{"formula": "ZnCdS2", "sg": "Pmmm", "case": "3 + 3 superlattice", "xc": "r²SCAN", "mean interatomic distance between zinc and its 6 nearest neighbouring atoms [Å]": 2.578}